tetragonal WGe2 (tungsten germanide) (I4/mmm), at T = 300 K by r2SCAN meta-GGA (remark: metallic, and in good metals electrons carry most of the heat; the lattice part leaves out scattering by electrons, so may be too high) -> κ_e (Wiedemann–Franz, 300 K) 27 W/m·K, lattice thermal conductivity (κ_l) along [100] 16 W/m·K, lattice thermal conductivity κ_l in the b direction 16 W/m·K, c-axis lattice thermal conductivity 18 W/m·K
BaPt2 (Fd-3m) by PBEsol with spin–orbit coupling -> relative increase in electrical resistivity with temperature at 300 K 0.34 % per K, 77 K resistivity 6.3 μΩ cm, resistivity of a 8 nm nanowire along the most favorable of the three axes at 300 K 56 μΩ cm, current-weighted carrier mean free path ℓ (300 K) 7.4 nm, Drude relaxation time at 300 K 13 fs, κ_e (Wiedemann–Franz, 300 K) 25 W/m·K
tetragonal Ag2BiLaO2S2 (P4mm) by r2SCAN meta-GGA (remark: has imaginary modes) -> lowest phonon frequency ω_min (imaginary shown as negative) -39 cm⁻¹, maximum phonon frequency 516 cm⁻¹, maximum ω_LO(Γ) 516 cm⁻¹
InAlN2 (I-42d) by r2SCAN meta-GGA (remark: signs depend on the cell's orientation) -> linear electrooptic coefficient r41 (ionic term) 0.94 pm/V, linear electrooptic coefficient r63 (ionic term) 0.82 pm/V
orthorhombic AlVO4 (aluminum vanadium oxide) (Cmcm), free carriers (electrons) by HSE06 with spin–orbit coupling -> Seebeck coefficient S at T = 900 K and doping concentration 1e+18 cm⁻³ -892 μV/K, Seebeck coefficient S at T = 900 K and doping concentration 1e+19 cm⁻³ -693 μV/K, Seebeck coefficient S at T = 900 K and doping concentration 1e+20 cm⁻³ -495 μV/K, Seebeck coefficient S at T = 900 K and doping concentration 1e+21 cm⁻³ -297 μV/K
tetragonal NaMgSb (sodium magnesium antimonide) (P4/nmm) by HSE06 with spin–orbit coupling -> thermopower S (undoped, a direction, 900 K) -72 μV/K, intrinsic S_cc(900 K) -608 μV/K
tetragonal Sr4Ti3IrO12 (strontium titanium iridium oxide) (P4/m) by r²SCAN+U and HSE06 -> frequency of the most intense IR-active phonon 186 cm⁻¹, intensity of the strongest infrared line 6680 km/mol, total intensity of the IR-active modes 37078 km/mol, maximum polar-mode LO frequency ω_LO 791 cm⁻¹
monoclinic V2WO8 (vanadium tungsten oxide) (Cm) by r2SCAN meta-GGA (remark: has imaginary modes) -> lowest phonon frequency ω_min (imaginary shown as negative) -64 cm⁻¹, maximum phonon frequency 1094 cm⁻¹, maximum ω_LO(Γ) 1081 cm⁻¹
rhombohedral SbSe3Si (R-3), free carriers (electrons) by HSE06 with spin–orbit coupling -> peak τ-scaled power factor σS²/τ at 300 K under the constraint abs(S) ≥ 100 μV K⁻¹ 2.0 ×10¹⁰ W/(m K² s)
monoclinic HoO6SbSr2 (P2_1/c), at T = 300 K by r2SCAN meta-GGA -> frequency below which phonons contribute 50% of κ_L 59 cm⁻¹, frequency below which phonons contribute 90% of κ_L 170 cm⁻¹
orthorhombic Hf2ZrN (hafnium zirconium nitride) (Cmmm) by r2SCAN meta-GGA -> frequency-pressure slope of the highest phonon mode 4.8 cm-1/GPa, γ_i of the highest-frequency mode 1.10, lowest Grüneisen parameter among modes from 50 cm-1 upward 0.49, bulk modulus 143 GPa
alpha-Ga4GeO8, holes in the valence band by HSE06 with spin–orbit coupling (remark: The holes are so heavy that they may hop rather than move in bands, which the calculation assumes) -> highest power factor normalised by the relaxation time at 300 K 8.3 ×10¹⁰ W/(m K² s), highest power factor normalised by the relaxation time at 600 K 13 ×10¹⁰ W/(m K² s), highest power factor normalised by the relaxation time at 900 K 19 ×10¹⁰ W/(m K² s)
monoclinic As3NSn2Zn2 (C2), free carriers (electrons) by HSE06 with spin–orbit coupling -> Seebeck coefficient S at T = 300 K and doping concentration 1e+18 cm⁻³ -142 μV/K, Seebeck coefficient S at T = 300 K and doping concentration 1e+19 cm⁻³ -46 μV/K
Rb2S2 (P-62m) by r²SCAN+rVV10 -> average Rb vibrational frequency ω_av 77 cm⁻¹, average S vibrational frequency ω_av 185 cm⁻¹
CuInSe2 (I-42m), at 300 K by r²SCAN+rVV10 -> κ-weighted median phonon group velocity for transport along the most conductive direction 1.2 km s⁻¹, median lifetime of heat-carrying phonons along the direction of highest thermal conductivity 12 ps
monoclinic F8Ge2Hf (C2/m), free carriers (electrons) by HSE06 with spin–orbit coupling -> Seebeck coefficient S at T = 600 K and doping concentration 1e+18 cm⁻³ -709 μV/K, Seebeck coefficient S at T = 600 K and doping concentration 1e+19 cm⁻³ -511 μV/K, Seebeck coefficient S at T = 600 K and doping concentration 1e+20 cm⁻³ -313 μV/K, Seebeck coefficient S at T = 600 K and doping concentration 1e+21 cm⁻³ -121 μV/K